We ran r2SCAN+U on Cr3TeO8 (P6_3mc) and found that its mean spins with what they induce (Cr) is 2.6 μB. When BaMoF5 (P212121) is calculated with r2SCAN+U, the mean spins with what they induce (Mo) is 3 μB. When Li2NiTiO4 (P2/m) is calculated with r2SCAN+U, the mean spins with what they induce (Ni) is 2 μB. When SrEuTiO4 (I4mm) is calculated with r2SCAN+U, the mean spins with what they induce (Eu) is 6.99 μB. When CsTl2WBr8 (P2/m) is calculated with r²SCAN, the mean spins with what they induce (W) is 1 μB. We ran r2SCAN+U on Li2NiMn(PO4)2 (P2_1/m) and found that its mean spins with what they induce (Ni) is 2 μB and its mean spins with what they induce (Mn) is 5 μB. We ran r²SCAN on ZrTi4Co (C2/m) and found that its mean spins with what they induce (Co) is 0.92 μB. When C6H8MnN10O2 (Aea2) is calculated with r2SCAN+rVV10, the mean spins with what they induce (Mn) is 5 μB.